With HSEsol, we obtain for Cu3TeS3Cl [R3m] (+1% biaxial strain in the (11-20) plane, other dimensions held) a computed lowest direct bandgap of 1.869 eV.